## gaseous AlMe2, name: dimethylaluminium
B2GP-PLYP-D3(BJ)//ωB97X-D3(BJ) results
adiabatic ionization energy (AIE): 6.10 eV

## InGaZnO4 (space group P2/m, monoclinic), In vacancy next to a N atom occupying an O lattice site, Ga and Zn ordered in rows, charge 0, spin 1, on the In site with 6 O at a mean 2.19 Å and the O site with 1 Ga and 3 In at a mean 2.15 Å, about C1 symmetry, nucleus: Zn with 4 O at 1.94 to 2.19 Å and 1 N at 2.13 Å, 2.13 Å from the atom with the most spin
r2SCAN on HSE06 geometries results
⁶⁷Zn quadrupolar coupling constant CQ: 12.2 MHz
Voronoi spin population of the atom: 0.059 electrons

## product complex of the gas-phase protolysis Mo(CH2CHCH2)Cp(CO)2 + CH3OH → Mo(CH3O)Cp(CO)2 + CH3CHCH2, 2S+1 = 1
ωB97X-D3(BJ) results
H–C separation for the bond created by the reaction: 1.10 Å
H-C MBO (bond formed on reaction): 0.96

## loss of one H atom from adsorbed AlH2 to the Al/Ir-terminated IrAl(110) surface, leaving AlH* and H*
harmonic transition-state theory on r2SCAN+rVV10//rev-vdW-DF2 results
remark: the same calculation in rev-vdW-DF2 missed its lab check on barriers
log10 of the reverse reaction rate per site in s⁻¹ at unit coverages and 300 °C: 11.2

## fourth transition state in the aqueous cleavage of the Si-Ge bond of SiH(GeH3)2-GeH3 (a cluster model of SiGe) by HF2⁻, 3 further explicit waters, etchant at 1 mol/L, associative path; at this point: 2 H transfers
B3LYP-D4/C-PCM results
d(Si–Ge) for the bond to the leaving group: 6.194 Å
imaginary frequency magnitude: 93 cm⁻¹

## Sc-substituted polar orthorhombic HfO2 with Sc on 6.25% of cation sites and 1.56% of the O sites vacant to compensate it, (111) film, equibiaxial strain -1%, one SQS realization, cell contents Hf30Sc2O63
r2SCAN+rVV10 results
remark: not checked against measurements
a-axis lattice constant: 5.198 Å
b-axis lattice parameter: 4.996 Å
lattice constant c: 5.048 Å

## amorphous In-Ga-Zn oxide (In:Ga:Zn = 5:1:3), 13 O atoms (those within 4 Å of the defect) at interstitial H (charge -1; as H on metal; nearest metals Zn at 1.7 Å, In at 1.9 Å, In at 2.9 Å, Zn at 3.1 Å and In at 3.5 Å)
r2SCAN results
remark: not checked against measurements; a learned potential made the glass; usually not the lowest form at this charge; includes a lasting rearrangement of the glass; without the cell's charged background, about 0.2 eV higher per unit of positive charge
mean O 1s ΔBE (initial state, same atoms, defective minus defect-free): 0.05 eV

## bare wurtzite ZnO(10-10), reaction Zn(CH3COO)2* + 2 H* (on O) → Zn vacancy holding 2 H + Zn(CH3COO)2(g) at a top Zn atom (originally bonded to 3 O), 1.34 nm² cell
ωB97M-V//r2SCAN+rVV10 results
remark: not checked against measurements; a state may be metastable
desorption energy (E_des) of the etch product: 3.75 eV

## interstitial H near the interface of nitrided SiO2 on 4H-SiC(11-20), 3.8 Å into the amorphous SiO2 from interface 2, bonded to 1 N at charge +1, bonded to 1 Si at charge -1
HSE06 results
remark: one site in one model; its depth differs with its charge; this method missed its lab check; includes rebonding
mass-weighted distortion ΔQ (+1/-1): 6.5 amu^½ Å

## Ge-doped InAs (F-43m, 6.25% of As sites substituted, 1.1×10²¹ cm⁻³), neutral dopant in a periodic supercell, lattice parameters fixed at undoped r2SCAN+rVV10 values, -43m site symmetry
r2SCAN results
remark: not checked against measurements
average Ge nearest-neighbor distance: 2.591 Å
distance of Ge from the ideal lattice position: 0.00 Å
mean nearest-neighbour distance at the substitution site in the pristine host: 2.634 Å

## HCl adsorbed on the bare (0001) facet of Co, coverage 1.19 per nm², reacted: split into Cl (on Co) and H (on Co), 1 Cl-H bond opened
RPBE results
remark: the same calculation in r2SCAN+rVV10 missed its lab check; other products may be lower
reactive adsorption energy relative to the gas-phase molecule (negative = exothermic): -1.44 eV

## CH3CH2CHC* → CH3CHCHC* + H* on the Al-terminated θ-CuAl2(001) surface
r2SCAN+rVV10//rev-vdW-DF2 results
remark: the same calculation in rev-vdW-DF2 missed its lab check
activation energy from the adsorbed reactant: 1.09 eV

## amorphous Al2O3 with 7.2 OH per nm², reaction O-H* + Ru(EtCp)(NC4H4) → O-Ru(EtCp)* + pyrrole (Ru(EtCp)(NC4H4) = (ethylcyclopentadienyl)(pyrrolyl)ruthenium), 1.11 nm² cell
r2SCAN+rVV10 results
remark: one patch of a glass that a learned potential made; the slab has a lower form
final-state (FS) bond length of the new Ru–O bond: 2.14 Å

## reaction HCl* + O* → OH* + Cl* on Ni/Si-terminated NiSi(111) precovered with 10.4 O per nm², lateral cell area: 1.16 nm²
rev-vdW-DF2 results
remark: this method missed its lab check on clean surfaces' barriers; the surface itself rearranges; the layer rearranges into a lower form than its reference; the layer has a lower arrangement that the search missed; the layer rearranges into a higher form than its reference, and a lower one may exist; the search may have missed a lower arrangement of the layer; may include a further rebuilding of the surface; the top lies below the separated reactants or products
barrier height from the separately adsorbed reactants: -0.08 eV

## AlN, H at an interstitial site next to an Al vacancy, charge -1, spin 1/2, about Cs symmetry, nucleus: Al with 4 N at 1.87 to 1.90 Å, 1.87 Å from the atom with the most spin
HSE06 results
remark: the isotropic part lacks core polarization
isotropic hyperfine parameter a for ²⁷Al: -27.9 MHz
axial part b of the aluminum-27 hyperfine interaction (A∥ = A_iso + 2b): 1.16 MHz

## bare TiN(100), acetone adsorbed, 1.16 nm² cell
optB88-vdW//r2SCAN+rVV10 results
remark: not checked against measurements
non-dissociative adsorption energy (negative if bound): -1.15 eV